Relaxed structures from a DFT study of Mo on Si's site at the C core of the basal 90° Shockley partial in SiC (P63mc)

They can include metastable forms and reference structures, such as a clean host or a free molecule. Learned potentials proposed many of the starting structures, and made any amorphous part.

The defect in the dipole's cell (C448MoSi447, charge -2), relaxed in r2SCAN:
896
Lattice="19.5304 -20.1947 -1.4829 17.7455 20.1947 1.5496 0 0 12.3107" pbc="T T T"
C 7.018 -2.97 -0.082
Si 5.322 -2.238 -0.079
C 19.103 -17.971 -0.012
Si 20.902 -17.35 -0.011
C 20.986 -15.452 0.008
C 15.691 -15.424 0.001
Si 17.463 -14.803 0.007
Si 22.78 -14.829 0.013
C 17.501 -12.908 0.022
C 22.817 -12.92 0.032
Si 15.737 -12.278 0.021
Si 21.044 -12.287 0.029
C 10.429 -10.417 0.024
C 15.737 -10.397 0.033
C 21.053 -10.39 0.042
Si 13.963 -9.78 0.032
Si 19.273 -9.76 0.041
C 8.649 -7.952 0.007
C 13.942 -7.902 0.045
Si 10.421 -7.353 0.034
C 31.812 -5.315 0.036
Si 6.937 -4.846 -0.035
Si 28.179 -4.563 0.041
C 33.735 -2.812 0.011
C 28.169 -2.593 0.016
Si 31.967 -2.145 0
Si 26.391 -12.31 0.05
C 26.4 -10.391 0.054
Si 24.62 -9.744 0.05
C 19.251 -7.864 0.053
C 24.616 -7.827 0.06
C 29.973 -7.82 0.054
Si 15.697 -7.259 0.052
Si 21.023 -7.229 0.059
Si 26.4 -7.17 0.063
C 10.414 -5.505 0.05
C 15.647 -5.377 0.069
C 20.969 -5.339 0.074
C 26.384 -5.252 0.072
Si 12.14 -4.809 0.061
Si 17.394 -4.728 0.074
Si 22.738 -4.69 0.08
C 12.088 -2.931 0.088
C 17.282 -2.836 0.091
C 22.619 -2.799 0.101
Si 10.325 -2.346 0.076
Si 15.487 -2.219 0.097
Si 20.794 -2.186 0.096
Si 26.217 -2.063 0.109
C 10.095 -0.502 0.139
C 15.27 -0.334 0.12
C 20.569 -0.304 0.109
Si 13.441 0.274 0.147
Si 18.769 0.321 0.101
C 25.813 -0.222 0.231
Si 24.037 0.364 0.15
C 29.64 -0.19 1.38
Si 4.727 0.274 1.394
Si 18.245 -17.335 1.529
C 18.33 -15.442 1.544
Si 14.833 -14.779 1.542
Si 20.112 -14.814 1.548
Si 7.769 -7.343 1.539
C 7.779 -5.484 1.527
C 4.428 -2.889 1.476
C 31 -2.758 1.548
Si 7.825 -2.458 1.517
Si 2.706 -2.215 1.475
Si 34.667 -2.185 1.545
Si 29.209 -2.037 1.525
C 7.799 -0.646 1.471
C 2.892 -0.322 1.454
C 34.879 -0.292 1.518
Si 36.679 0.33 1.526
Si 31.414 0.384 1.471
C 4.935 2.18 1.464
C 31.589 2.275 1.521
Si 6.773 2.788 1.474
Si 33.359 2.88 1.533
Si 28.165 3.013 1.537
C 6.819 4.698 1.518
Si 10.43 10.444 1.545
C 15.799 12.309 1.536
C 21.1 12.281 1.54
Si 17.583 12.931 1.534
Si 22.873 12.888 1.541
Si 12.241 12.979 1.533
C 17.642 14.822 1.518
C 22.909 14.763 1.521
Si 14.097 15.487 1.515
Si 19.434 15.451 1.514
C 19.55 17.345 1.489
Si 17.809 17.995 1.49
C 23.657 -15.469 1.552
C 14.858 -12.894 1.557
C 20.153 -12.913 1.565
C 25.488 -12.935 1.586
Si 13.091 -12.274 1.556
Si 18.384 -12.284 1.563
Si 23.713 -12.291 1.576
C 13.088 -10.406 1.567
C 18.389 -10.394 1.576
C 23.725 -10.385 1.586
Si 11.313 -9.806 1.565
Si 16.614 -9.765 1.575
Si 21.943 -9.753 1.584
Si 27.292 -9.741 1.595
C 11.302 -7.944 1.572
C 16.589 -7.876 1.588
C 21.928 -7.85 1.596
C 27.296 -7.814 1.599
Si 13.053 -7.294 1.583
Si 18.353 -7.243 1.594
Si 23.708 -7.206 1.601
Si 29.079 -7.163 1.592
C 13.017 -5.42 1.601
C 18.296 -5.356 1.61
C 23.665 -5.309 1.615
C 29.092 -5.231 1.582
Si 9.542 -4.886 1.578
Si 14.75 -4.749 1.609
Si 20.055 -4.713 1.615
Si 30.924 -4.654 1.573
Si 25.446 -4.639 1.619
C 9.551 -3.034 1.615
C 14.649 -2.858 1.632
C 19.935 -2.821 1.632
C 25.348 -2.745 1.646
Si 12.857 -2.254 1.64
Si 18.127 -2.201 1.631
Si 23.486 -2.152 1.643
C 17.92 -0.316 1.642
Si 21.414 0.337 1.65
C 10.504 2.102 1.623
C 15.939 2.202 1.625
C 21.247 2.229 1.623
C 26.429 2.387 1.621
Si 12.3 2.767 1.623
Si 17.701 2.836 1.618
Si 22.989 2.873 1.624
C 12.241 4.676 1.59
C 17.616 4.726 1.597
C 22.922 4.759 1.599
C 28.179 4.867 1.551
Si 8.633 5.294 1.556
Si 14.022 5.332 1.591
Si 19.381 5.363 1.595
Si 24.667 5.425 1.59
Si 29.948 5.447 1.551
C 8.639 7.228 1.554
C 13.995 7.242 1.572
C 19.34 7.256 1.577
C 24.644 7.298 1.576
C 29.955 7.319 1.565
Si 12.207 7.87 1.566
Si 17.56 7.878 1.573
Si 22.871 7.891 1.576
Si 28.18 7.918 1.566
C 12.208 9.783 1.552
C 17.55 9.77 1.557
C 22.857 9.764 1.563
Si 15.777 10.408 1.552
Si 21.09 10.395 1.557
Si 26.398 10.38 1.566
C 12.563 -0.378 1.708
C 23.203 -0.278 1.679
Si 10.643 0.189 1.731
Si 16.108 0.308 1.652
Si 26.633 0.53 1.807
Si 7.252 0.245 2.933
Si 28.816 0.541 2.888
C 6.967 -3.029 3.05
Si 5.295 -2.266 3.02
C 5.467 -0.361 2.99
C 32.245 -0.262 3.02
Si 2.05 0.316 2.995
C 7.635 2.119 3.021
C 2.235 2.211 3.011
Si 4.052 2.823 3.005
C 16.892 17.361 3.034
C 19.101 -17.97 3.068
Si 20.899 -17.347 3.07
C 20.984 -15.451 3.087
C 15.691 -15.424 3.079
Si 17.463 -14.803 3.084
Si 22.777 -14.827 3.093
C 17.501 -12.908 3.099
C 22.816 -12.919 3.111
Si 15.737 -12.277 3.098
Si 21.043 -12.286 3.107
Si 26.389 -12.309 3.13
C 10.429 -10.417 3.1
C 15.736 -10.397 3.11
C 21.053 -10.39 3.119
C 26.4 -10.391 3.132
Si 13.963 -9.779 3.108
Si 19.273 -9.76 3.118
Si 24.62 -9.744 3.128
C 8.647 -7.951 3.083
C 13.941 -7.9 3.12
C 19.251 -7.864 3.131
C 24.616 -7.828 3.138
C 29.973 -7.821 3.131
Si 10.417 -7.347 3.105
Si 15.696 -7.258 3.128
Si 21.023 -7.229 3.136
Si 26.4 -7.171 3.14
C 10.405 -5.494 3.12
C 15.644 -5.375 3.145
C 26.384 -5.252 3.15
C 31.812 -5.316 3.114
Si 6.918 -4.878 3.069
Si 12.133 -4.808 3.141
Si 28.18 -4.563 3.119
C 33.735 -2.812 3.089
C 28.17 -2.593 3.093
Si 31.967 -2.145 3.077
Si 34.035 0.347 3.053
C 34.207 2.239 3.071
C 29.009 2.397 3.06
Si 9.525 2.678 3.128
Si 30.765 2.939 3.065
C 9.521 4.623 3.112
C 14.937 4.71 3.134
C 20.277 4.737 3.137
C 25.547 4.828 3.13
C 30.814 4.816 3.087
Si 5.928 5.344 3.051
Si 11.317 5.293 3.12
Si 16.71 5.352 3.132
Si 22.033 5.379 3.134
Si 27.302 5.461 3.097
C 11.311 7.222 3.104
C 16.672 7.251 3.114
C 21.997 7.266 3.117
C 27.295 7.324 3.103
Si 9.531 7.87 3.093
Si 14.886 7.873 3.109
Si 20.221 7.881 3.113
Si 25.521 7.909 3.112
C 9.538 9.793 3.084
C 14.882 9.773 3.093
C 20.207 9.764 3.097
C 25.512 9.771 3.105
Si 13.105 10.42 3.088
Si 18.438 10.402 3.093
Si 23.74 10.385 3.099
C 13.126 12.331 3.074
C 18.456 12.297 3.076
C 23.741 12.259 3.084
Si 14.919 12.946 3.072
Si 20.232 12.916 3.075
C 14.974 14.84 3.056
C 20.285 14.802 3.058
Si 22.067 15.418 3.056
Si 16.776 15.465 3.053
C 20.969 -5.339 3.151
Si 17.392 -4.726 3.15
Si 22.739 -4.69 3.158
C 12.068 -2.923 3.175
C 17.276 -2.835 3.167
C 22.619 -2.799 3.179
Si 10.296 -2.383 3.196
Si 15.477 -2.217 3.171
Si 20.795 -2.185 3.172
Si 26.218 -2.063 3.186
C 15.248 -0.332 3.194
C 20.57 -0.303 3.186
Si 13.407 0.274 3.225
Si 18.77 0.322 3.177
Si 24.039 0.364 3.228
C 13.242 2.17 3.171
C 18.605 2.215 3.159
C 23.864 2.258 3.167
Si 15.016 2.815 3.159
Si 20.358 2.85 3.158
Si 25.572 2.961 3.158
C 25.815 -0.221 3.309
C 9.836 -0.554 3.445
C 8.247 -0.552 4.226
Si 7.868 -2.393 4.54
C 2.874 -0.32 4.546
C 29.639 -0.19 4.457
Si 4.676 0.296 4.525
Si 31.413 0.384 4.548
Si 18.243 -17.334 4.608
C 23.654 -15.466 4.634
C 18.329 -15.44 4.622
Si 14.833 -14.779 4.62
Si 20.111 -14.813 4.628
C 14.858 -12.894 4.634
C 20.152 -12.912 4.643
Si 13.091 -12.274 4.633
Si 18.384 -12.284 4.641
C 13.088 -10.406 4.644
Si 11.312 -9.806 4.64
C 11.3 -7.942 4.644
Si 7.768 -7.357 4.622
C 7.779 -5.507 4.611
C 4.412 -2.887 4.564
C 31 -2.758 4.626
Si 2.692 -2.217 4.562
Si 34.665 -2.185 4.624
Si 29.209 -2.037 4.602
C 34.877 -0.292 4.598
Si 36.674 0.331 4.61
C 4.914 2.19 4.553
C 31.589 2.275 4.599
Si 6.754 2.788 4.56
Si 33.359 2.88 4.611
Si 28.166 3.012 4.614
C 6.812 4.692 4.594
C 28.18 4.867 4.628
Si 8.625 5.288 4.638
Si 29.948 5.447 4.629
C 8.637 7.223 4.631
C 13.992 7.24 4.649
C 29.955 7.319 4.642
Si 12.204 7.865 4.642
Si 28.18 7.918 4.643
C 12.207 9.78 4.628
C 17.55 9.769 4.634
C 22.857 9.764 4.639
Si 10.43 10.443 4.622
Si 15.776 10.408 4.629
Si 21.088 10.392 4.634
Si 26.398 10.38 4.642
C 15.799 12.309 4.613
C 21.095 12.276 4.618
Si 17.583 12.931 4.612
Si 22.866 12.878 4.62
Si 12.241 12.979 4.611
C 22.894 14.746 4.605
C 17.64 14.822 4.596
Si 19.431 15.45 4.593
Si 14.097 15.487 4.592
C 19.545 17.345 4.572
Si 17.803 17.994 4.57
C 17.989 19.89 4.553
C 25.488 -12.938 4.664
Si 23.713 -12.292 4.655
C 18.389 -10.394 4.654
C 23.726 -10.386 4.664
Si 16.614 -9.765 4.652
Si 21.943 -9.753 4.662
Si 27.292 -9.741 4.673
C 16.589 -7.876 4.664
C 21.929 -7.85 4.673
C 27.296 -7.814 4.677
Si 13.053 -7.296 4.658
Si 18.353 -7.243 4.671
Si 23.708 -7.206 4.679
Si 29.079 -7.163 4.669
C 13.017 -5.422 4.676
C 18.296 -5.356 4.685
C 23.666 -5.309 4.692
C 29.092 -5.231 4.659
Si 9.538 -4.911 4.665
Si 14.75 -4.751 4.685
Si 20.055 -4.713 4.692
Si 30.924 -4.654 4.65
Si 25.446 -4.639 4.696
C 9.548 -3.079 4.716
C 14.648 -2.859 4.708
C 19.934 -2.821 4.708
C 25.348 -2.745 4.723
Si 12.859 -2.258 4.721
Si 18.127 -2.201 4.705
Si 23.487 -2.152 4.72
C 17.919 -0.316 4.715
Si 16.105 0.308 4.721
Si 21.416 0.337 4.726
C 10.499 2.087 4.704
C 15.939 2.202 4.7
C 21.248 2.229 4.7
C 26.429 2.387 4.699
Si 12.298 2.765 4.698
Si 17.702 2.836 4.694
Si 22.99 2.873 4.701
C 12.235 4.672 4.667
C 17.616 4.726 4.674
C 22.922 4.759 4.676
Si 14.019 5.33 4.667
Si 19.381 5.363 4.672
Si 24.667 5.425 4.667
C 19.34 7.257 4.655
C 24.644 7.298 4.653
Si 17.56 7.878 4.65
Si 22.871 7.891 4.653
C 12.559 -0.378 4.791
C 23.204 -0.279 4.756
Si 10.671 0.184 4.898
Si 26.633 0.53 4.886
Si 7.471 0.212 5.86
C 5.595 -0.36 6.002
Si 28.816 0.541 5.966
C 19.1 -17.969 6.147
Si 6.932 -4.855 6.133
C 7.003 -2.983 6.092
Si 5.322 -2.257 6.083
C 32.243 -0.262 6.098
Si 2.047 0.321 6.086
Si 34.032 0.348 6.132
C 7.675 2.112 6.073
C 2.231 2.214 6.094
C 34.206 2.24 6.149
C 29.009 2.397 6.137
Si 4.046 2.83 6.095
Si 30.764 2.938 6.143
Si 5.928 5.339 6.133
Si 14.918 12.946 6.149
C 14.973 14.84 6.134
C 20.281 14.801 6.138
Si 22.06 15.414 6.138
Si 16.775 15.465 6.132
C 16.89 17.361 6.114
Si 20.898 -17.345 6.152
C 15.691 -15.424 6.156
C 20.983 -15.449 6.166
Si 17.463 -14.803 6.163
Si 22.777 -14.826 6.175
C 17.501 -12.908 6.177
C 22.815 -12.919 6.19
Si 15.737 -12.278 6.176
Si 21.043 -12.286 6.186
Si 26.39 -12.31 6.208
C 10.43 -10.419 6.177
C 15.737 -10.397 6.188
C 21.053 -10.39 6.197
C 26.4 -10.392 6.21
Si 13.963 -9.781 6.185
Si 19.273 -9.76 6.196
Si 24.62 -9.744 6.206
C 8.65 -7.959 6.163
C 13.942 -7.902 6.195
C 19.251 -7.864 6.208
C 24.616 -7.828 6.216
C 29.973 -7.82 6.209
Si 10.42 -7.357 6.185
Si 15.697 -7.259 6.204
Si 21.023 -7.229 6.214
Si 26.4 -7.17 6.218
C 10.412 -5.509 6.201
C 15.647 -5.377 6.22
C 20.969 -5.339 6.228
C 26.384 -5.252 6.228
C 31.811 -5.316 6.192
Si 12.139 -4.819 6.22
Si 17.394 -4.728 6.226
Si 22.739 -4.69 6.235
Si 28.179 -4.563 6.196
C 17.281 -2.836 6.242
C 33.734 -2.812 6.168
C 28.169 -2.593 6.171
Si 15.485 -2.219 6.245
Si 20.795 -2.186 6.248
Si 31.966 -2.145 6.155
Si 18.774 0.322 6.25
C 13.247 2.17 6.243
C 18.607 2.215 6.235
C 23.864 2.258 6.245
Si 9.543 2.688 6.209
Si 15.02 2.816 6.234
Si 20.359 2.85 6.235
Si 25.572 2.96 6.236
C 9.527 4.628 6.191
C 14.937 4.71 6.21
C 20.277 4.737 6.214
C 25.546 4.828 6.208
C 30.814 4.816 6.164
Si 11.32 5.296 6.199
Si 16.711 5.352 6.208
Si 22.034 5.379 6.212
Si 27.302 5.46 6.175
C 11.311 7.222 6.183
C 16.672 7.252 6.191
C 21.997 7.266 6.194
C 27.296 7.324 6.181
Si 9.531 7.868 6.171
Si 14.885 7.873 6.186
Si 20.222 7.881 6.191
Si 25.521 7.908 6.189
C 9.538 9.793 6.161
C 14.882 9.772 6.17
C 20.207 9.764 6.176
C 25.512 9.77 6.183
Si 13.105 10.419 6.164
Si 18.438 10.402 6.17
Si 23.738 10.381 6.178
C 13.126 12.33 6.151
C 18.455 12.296 6.154
C 23.738 12.253 6.163
Si 20.231 12.914 6.154
C 12.085 -2.937 6.255
C 22.62 -2.799 6.255
Si 10.319 -2.407 6.281
Si 26.218 -2.063 6.264
C 15.26 -0.334 6.265
C 20.572 -0.304 6.26
Si 13.428 0.275 6.3
Si 24.038 0.364 6.306
C 25.814 -0.222 6.387
C 9.902 -0.574 6.552
C 8.319 -0.558 7.254
C 29.637 -0.189 7.535
C 4.431 -2.879 7.63
Si 7.896 -2.387 7.608
Si 2.708 -2.215 7.634
C 2.926 -0.32 7.606
Si 4.762 0.288 7.577
Si 31.412 0.384 7.627
C 4.937 2.183 7.622
Si 6.779 2.767 7.628
C 17.988 19.89 7.637
Si 18.242 -17.333 7.686
C 23.66 -15.472 7.709
C 18.329 -15.44 7.7
Si 14.833 -14.779 7.698
Si 20.111 -14.812 7.706
C 14.859 -12.895 7.712
C 20.152 -12.912 7.721
C 25.49 -12.942 7.74
Si 13.092 -12.275 7.711
Si 18.384 -12.284 7.719
Si 23.715 -12.294 7.732
C 13.089 -10.408 7.722
C 18.389 -10.394 7.731
C 23.726 -10.387 7.742
Si 11.314 -9.81 7.718
Si 16.614 -9.766 7.73
Si 21.943 -9.753 7.739
C 11.304 -7.949 7.723
C 16.589 -7.877 7.742
Si 7.768 -7.355 7.696
Si 13.056 -7.302 7.736
Si 18.353 -7.243 7.748
Si 29.079 -7.162 7.747
C 7.781 -5.501 7.68
C 29.092 -5.23 7.737
Si 9.544 -4.921 7.744
Si 30.923 -4.654 7.728
C 30.999 -2.758 7.704
Si 34.664 -2.184 7.703
Si 29.208 -2.037 7.68
C 34.874 -0.291 7.676
Si 36.671 0.333 7.689
C 31.588 2.275 7.677
Si 33.358 2.88 7.689
Si 28.165 3.012 7.692
C 6.822 4.679 7.666
C 12.241 4.674 7.744
C 28.18 4.867 7.706
Si 8.629 5.289 7.716
Si 14.023 5.332 7.744
Si 19.383 5.364 7.749
Si 24.667 5.425 7.745
Si 29.948 5.446 7.706
C 8.638 7.224 7.709
C 13.994 7.241 7.727
C 19.341 7.257 7.732
C 24.644 7.297 7.731
C 29.956 7.318 7.72
Si 12.205 7.867 7.719
Si 17.561 7.879 7.727
Si 22.871 7.89 7.731
Si 28.181 7.917 7.721
C 12.207 9.781 7.705
C 17.551 9.77 7.712
C 22.856 9.762 7.718
Si 10.43 10.444 7.699
Si 15.777 10.408 7.706
Si 21.089 10.394 7.712
Si 26.399 10.375 7.722
C 15.798 12.309 7.691
C 21.098 12.279 7.696
Si 17.582 12.931 7.69
Si 22.871 12.883 7.698
Si 12.241 12.979 7.688
C 17.639 14.821 7.675
C 22.905 14.757 7.68
Si 19.429 15.449 7.673
Si 14.097 15.487 7.67
C 19.541 17.344 7.655
Si 17.801 17.994 7.652
Si 27.292 -9.741 7.751
C 21.928 -7.85 7.751
C 27.296 -7.814 7.754
Si 23.708 -7.206 7.756
C 13.026 -5.432 7.752
C 18.297 -5.356 7.763
C 23.665 -5.309 7.77
Si 14.757 -4.755 7.762
Si 20.056 -4.713 7.769
Si 25.446 -4.639 7.774
C 9.565 -3.094 7.794
C 14.666 -2.864 7.783
C 19.937 -2.822 7.785
C 25.348 -2.745 7.801
Si 12.883 -2.265 7.798
Si 18.132 -2.202 7.781
Si 23.486 -2.152 7.798
C 17.93 -0.317 7.787
C 23.202 -0.279 7.834
Si 16.125 0.308 7.791
Si 21.414 0.336 7.804
C 10.518 2.079 7.779
C 15.945 2.203 7.774
C 21.247 2.229 7.778
C 26.429 2.387 7.777
Si 12.309 2.767 7.775
Si 17.705 2.837 7.77
Si 22.989 2.873 7.779
C 17.618 4.727 7.751
C 22.922 4.759 7.754
C 12.608 -0.381 7.862
Si 10.737 0.166 7.985
Si 26.632 0.53 7.964
Si 7.521 0.203 8.935
Si 28.815 0.541 9.045
C 5.64 -0.365 9.081
Si 2.068 0.319 9.15
C 19.103 -17.97 9.222
Si 20.903 -17.348 9.225
C 20.985 -15.451 9.242
C 15.69 -15.424 9.234
Si 17.463 -14.803 9.24
Si 22.78 -14.829 9.249
C 8.65 -7.956 9.239
Si 6.935 -4.857 9.205
C 7.009 -2.99 9.154
C 33.734 -2.812 9.246
C 28.169 -2.593 9.249
Si 5.336 -2.256 9.159
Si 31.965 -2.145 9.233
C 32.243 -0.262 9.176
Si 34.032 0.348 9.21
C 7.697 2.106 9.156
C 2.241 2.213 9.166
C 34.205 2.24 9.227
C 29.008 2.397 9.215
Si 4.062 2.82 9.171
Si 30.764 2.938 9.221
C 30.814 4.816 9.242
Si 5.935 5.331 9.209
Si 9.533 7.871 9.248
C 9.538 9.794 9.238
C 14.883 9.774 9.247
Si 13.106 10.421 9.241
Si 18.439 10.402 9.248
C 13.126 12.331 9.229
C 18.456 12.297 9.231
C 23.74 12.253 9.239
Si 14.919 12.946 9.227
Si 20.234 12.916 9.231
C 14.973 14.84 9.212
C 20.286 14.803 9.214
Si 22.068 15.42 9.212
Si 16.774 15.465 9.211
C 16.888 17.361 9.193
C 17.501 -12.908 9.255
C 22.816 -12.92 9.266
Si 15.737 -12.278 9.254
Si 21.044 -12.287 9.263
Si 26.392 -12.31 9.283
C 10.43 -10.418 9.256
C 15.737 -10.398 9.266
C 21.053 -10.39 9.275
C 26.4 -10.391 9.287
Si 13.963 -9.781 9.264
Si 19.273 -9.76 9.274
Si 24.621 -9.744 9.284
C 13.943 -7.903 9.276
C 19.251 -7.864 9.286
C 24.616 -7.827 9.293
C 29.973 -7.82 9.287
Si 10.423 -7.361 9.263
Si 15.697 -7.261 9.283
Si 21.023 -7.23 9.292
Si 26.4 -7.17 9.296
C 10.42 -5.517 9.277
C 15.649 -5.379 9.299
C 20.969 -5.339 9.306
C 26.384 -5.252 9.305
C 31.812 -5.315 9.27
Si 12.152 -4.83 9.296
Si 17.396 -4.729 9.305
Si 22.739 -4.69 9.313
Si 28.179 -4.563 9.274
C 12.119 -2.957 9.325
C 17.288 -2.838 9.32
C 22.619 -2.799 9.334
Si 10.364 -2.428 9.345
Si 15.497 -2.221 9.323
Si 20.795 -2.186 9.327
Si 26.217 -2.063 9.342
C 15.297 -0.335 9.333
C 20.57 -0.304 9.34
Si 18.771 0.321 9.331
C 13.264 2.175 9.316
C 18.605 2.215 9.314
C 23.863 2.258 9.322
Si 9.564 2.695 9.283
Si 15.029 2.821 9.309
Si 20.358 2.849 9.313
Si 25.572 2.96 9.314
C 9.535 4.634 9.265
C 14.944 4.715 9.287
C 20.277 4.737 9.292
C 25.546 4.828 9.285
Si 11.326 5.302 9.277
Si 16.715 5.355 9.285
Si 22.033 5.378 9.29
Si 27.302 5.46 9.253
C 11.314 7.227 9.26
C 16.675 7.253 9.268
C 21.997 7.265 9.273
C 27.296 7.324 9.259
Si 14.888 7.875 9.263
Si 20.222 7.881 9.269
Si 25.521 7.907 9.267
C 20.207 9.765 9.254
C 25.512 9.768 9.261
Si 23.739 10.382 9.255
Si 13.488 0.279 9.358
Si 24.037 0.364 9.383
C 25.812 -0.222 9.465
C 10.007 -0.606 9.577
C 8.491 -0.63 10.208
C 29.638 -0.189 10.614
C 4.433 -2.886 10.699
Si 7.924 -2.391 10.654
Si 2.714 -2.211 10.705
C 2.921 -0.32 10.667
Si 4.785 0.278 10.668
Si 31.412 0.384 10.705
C 4.948 2.179 10.7
Si 6.791 2.752 10.721
C 6.829 4.679 10.742
Si 14.097 15.487 10.748
Si 19.433 15.451 10.749
C 19.548 17.345 10.725
Si 17.807 17.995 10.725
C 17.999 19.891 10.703
Si 18.245 -17.335 10.762
C 23.661 -15.472 10.784
C 18.33 -15.441 10.777
Si 14.833 -14.779 10.775
Si 20.112 -14.814 10.782
C 14.858 -12.894 10.79
C 20.153 -12.913 10.798
C 25.491 -12.94 10.816
Si 13.092 -12.274 10.789
Si 18.384 -12.284 10.797
Si 23.715 -12.294 10.808
C 13.089 -10.407 10.8
C 18.389 -10.394 10.809
C 23.726 -10.387 10.819
Si 11.313 -9.808 10.798
Si 16.614 -9.766 10.808
Si 21.943 -9.753 10.817
Si 27.292 -9.741 10.828
C 11.303 -7.946 10.805
C 16.589 -7.876 10.821
C 21.928 -7.85 10.829
C 27.296 -7.814 10.832
Si 7.768 -7.352 10.772
Si 13.056 -7.3 10.817
Si 18.353 -7.243 10.827
Si 23.707 -7.206 10.834
Si 29.079 -7.162 10.825
C 7.784 -5.5 10.755
C 13.026 -5.43 10.836
C 18.297 -5.356 10.842
C 23.665 -5.309 10.848
C 29.092 -5.23 10.815
Si 9.551 -4.922 10.818
Si 14.759 -4.755 10.842
Si 20.055 -4.713 10.848
Si 30.923 -4.654 10.806
C 31 -2.758 10.782
Si 34.667 -2.184 10.779
Si 29.208 -2.036 10.758
C 34.879 -0.291 10.751
Si 36.68 0.331 10.76
C 10.545 2.105 10.839
C 31.588 2.275 10.755
Si 12.322 2.783 10.845
Si 33.358 2.88 10.767
Si 28.165 3.012 10.77
C 12.253 4.687 10.821
C 17.617 4.727 10.829
C 22.921 4.759 10.832
C 28.179 4.867 10.784
Si 8.636 5.294 10.792
Si 14.03 5.338 10.821
Si 19.382 5.363 10.828
Si 24.667 5.425 10.823
Si 29.948 5.446 10.784
C 8.64 7.229 10.785
C 13.998 7.246 10.804
C 19.341 7.257 10.81
C 24.644 7.297 10.809
C 29.955 7.318 10.798
Si 12.21 7.872 10.796
Si 17.561 7.879 10.806
Si 22.871 7.891 10.809
Si 28.181 7.917 10.799
C 12.209 9.785 10.782
C 17.551 9.77 10.79
C 22.857 9.763 10.796
Si 10.43 10.445 10.777
Si 15.777 10.408 10.784
Si 21.09 10.394 10.79
Si 26.398 10.376 10.799
C 15.799 12.31 10.769
C 21.099 12.279 10.773
Si 17.584 12.931 10.768
Si 22.872 12.884 10.774
Si 12.241 12.979 10.766
C 17.642 14.822 10.751
C 22.908 14.756 10.755
Si 25.446 -4.639 10.852
C 9.583 -3.106 10.852
C 14.673 -2.866 10.862
C 19.936 -2.822 10.865
C 25.348 -2.745 10.879
Si 12.896 -2.263 10.87
Si 18.13 -2.202 10.863
Si 23.486 -2.152 10.876
C 12.693 -0.376 10.896
C 17.925 -0.317 10.873
C 23.202 -0.279 10.912
Si 16.116 0.307 10.88
Si 21.413 0.336 10.883
C 15.941 2.202 10.856
C 21.247 2.229 10.856
C 26.429 2.387 10.854
Si 17.703 2.836 10.851
Si 22.988 2.872 10.857
Si 10.869 0.193 10.975
Si 26.632 0.53 11.041
Si 28.815 0.541 12.123
C 5.536 -0.39 12.174
Mo 7.94 0.153 12.155
Si 2.069 0.313 12.218
C 2.241 2.21 12.241
Si 4.062 2.817 12.24
C 32.245 -0.262 12.253
Si 34.035 0.348 12.286
C 7.742 2.229 12.273
C 34.206 2.24 12.304
C 29.009 2.397 12.293
Si 30.764 2.939 12.298
C 9.558 4.665 12.341
C 30.814 4.816 12.32
Si 5.936 5.334 12.281
Si 27.302 5.461 12.33
C 11.321 7.236 12.337
C 16.674 7.252 12.347
C 27.296 7.324 12.337
Si 9.535 7.871 12.325
Si 14.887 7.875 12.342
Si 20.222 7.881 12.347
Si 25.521 7.909 12.345
C 9.539 9.795 12.316
C 14.883 9.774 12.326
C 20.208 9.765 12.332
C 25.512 9.77 12.339
Si 13.106 10.421 12.32
Si 18.439 10.403 12.326
Si 23.739 10.383 12.332
C 13.126 12.331 12.307
C 18.457 12.297 12.309
C 23.74 12.256 12.317
Si 14.919 12.946 12.305
Si 20.234 12.917 12.308
C 14.974 14.84 12.29
C 20.287 14.803 12.29
Si 22.069 15.422 12.285
Si 16.776 15.465 12.287
C 16.892 17.361 12.267
C 13.248 2.172 12.403
C 18.605 2.215 12.393
C 23.863 2.258 12.4
Si 9.582 2.731 12.356
Si 15.02 2.817 12.392
Si 20.358 2.849 12.391
Si 25.572 2.96 12.391
C 14.939 4.712 12.367
C 20.277 4.737 12.371
C 25.546 4.828 12.363
Si 11.336 5.316 12.353
Si 16.712 5.353 12.365
Si 22.033 5.379 12.368
C 21.997 7.266 12.35
C 17.999 19.89 13.779
